Computed values

formula & symmetry & system & functional & remark & result \\
\hline
cubic neptunium nitride & Fm-3m & neutral neptunium vacancy, supercell of 32 atoms & r2SCAN & doubtful & net spin moment of the cell 48.89 μB \\
rhombohedral Ca2LaTaO6 & R-3 & neutral lanthanum on the calcium site, supercell of 30 atoms & optB88-vdW & - & net spin moment of the cell 1 μB; largest spin moment on one atom 0.490 μB \\
β-gallium selenide & P63/mmc & iron replacing selenium, 1-in-16 replacement & r2SCAN+D3(BJ) & doubtful: the moment doesn't fit the electron count, so bands are partly filled on this k-mesh & net spin moment of the cell 3.126 μB; largest spin moment on one atom 3.137 μB \\
triclinic Sn2Si5CGe6 & P1 & neutral interstitial copper atom, supercell of 28 atoms & r2SCAN+rVV10 & - & net spin moment of the cell 1 μB; largest spin moment on one atom 0.114 μB \\
monoclinic In2GaSe3 & C2/m & neutral gallium vacancy, supercell of 36 atoms & r2SCAN+D3(BJ) & - & net spin moment of the cell 1 μB; largest spin moment on one atom 0.460 μB \\
orthorhombic Sr2LaNbN4 & Pmn21 & neutral niobium vacancy, supercell of 32 atoms & PBEsol & - & net spin moment of the cell 5 μB \\
triclinic BaCoP2O7 & P-1 & nitrogen replacing oxygen (site 2 of 7), 3.57% N substitution & r2SCAN & - & net spin moment of the cell 13 μB; largest spin moment on one atom 2.779 μB \\
FeGa3 & P42/mnm & Mg substituting for Ga (3-fold site), 1 in 24 & PBEsol & - & net spin moment of the cell 1 μB; largest spin moment on one atom 0.506 μB \\
monoclinic In3Ga3Al2P8 & Pm & neutral phosphorus vacancy (site 5 of 8), supercell of 32 atoms & r2SCAN & doubtful: the moment doesn't fit the electron count, so bands are partly filled on this k-mesh & net spin moment of the cell 0.889 μB; largest spin moment on one atom 0.083 μB \\
trigonal ScGeSb3Te7 & P3m1 & neutral tellurium vacancy (site 7 of 7), supercell of 36 atoms & TASK & doubtful & net spin moment of the cell 0.234 μB; largest spin moment on one atom 0.043 μB \\
orthorhombic BaSi2 & Pnma & Re substituting for Si (site 2 of 3), 1 in 16 & r2SCAN & - & net spin moment of the cell 1.081 μB; largest spin moment on one atom 0.731 μB \\
Ga4Al4As7Sb & Cm & Ge substituting for Al (site 4 of 4), 1 in 8 & r2SCAN+rVV10 & doubtful & net spin moment of the cell 0.111 μB; largest spin moment on one atom 0.018 μB \\
rhombohedral Sc7NiI12 & R-3 & neutral scandium self-interstitial, supercell of 40 atoms & r2SCAN & - & net spin moment of the cell 3 μB; largest spin moment on one atom 0.618 μB \\
monoclinic CdZn2Te3 & Cc & thallium replacing cadmium, 1-in-6 replacement & PBEsol & doubtful & net spin moment of the cell 0.207 μB; largest spin moment on one atom 0.035 μB \\
orthorhombic Sr4TiCoO8 & Cmmm & arsenic replacing oxygen (next to 1 Co), 1-in-16 replacement & r2SCAN & - & net spin moment of the cell 5 μB; largest spin moment on one atom 2.895 μB \\
tetragonal In2GaP3 & P-4m2 & neutral gallium vacancy, supercell of 24 atoms & PBEsol & doubtful & net spin moment of the cell 0.155 μB; largest spin moment on one atom 0.041 μB \\
orthorhombic HHgOF & P212121 & nitrogen replacing oxygen, 1-in-8 replacement & rVV10 & - & net spin moment of the cell 1 μB; largest spin moment on one atom 0.174 μB \\
trigonal mercuric oxide & P3221 & iridium replacing mercury, 1-in-12 replacement & r2SCAN & - & net spin moment of the cell 1.042 μB; largest spin moment on one atom 0.605 μB \\
tetragonal chromium nitride & I4/mmm & manganese replacing chromium, 1-in-16 replacement & M11 & - & net spin moment of the cell 1 μB; largest spin moment on one atom 3.905 μB \\
rhombohedral Fr3K2AgSb2 & R-3m & tin replacing antimony, 1-in-8 replacement & r2SCAN & - & net spin moment of the cell 1 μB; largest spin moment on one atom 0.253 μB \\
monoclinic InGaBP3 & Cm & neutral interstitial hydrogen atom, supercell of 36 atoms & r2SCAN+D3(BJ)-ATM & - & net spin moment of the cell 1 μB; largest spin moment on one atom 0.286 μB \\
monoclinic W3MoS5Te3 & Pm & neutral sulfur vacancy (site 2 of 5), supercell of 24 atoms & rVV10 & doubtful & net spin moment of the cell 0.264 μB; largest spin moment on one atom 0.113 μB \\
WMo3S6Te2 & P3m1 & Fe substituting for Mo (site 3 of 3), 16.7% Fe & r2SCAN+rVV10 & - & net spin moment of the cell 2.041 μB; largest spin moment on one atom 2.409 μB \\
cubic potassium tantalate & Pm-3m & silver replacing tantalum, 12.5% Ag substitution & mTASK & doubtful: the moment doesn't fit the electron count, so bands are partly filled on this k-mesh & net spin moment of the cell 0.592 μB; largest spin moment on one atom 0.034 μB \\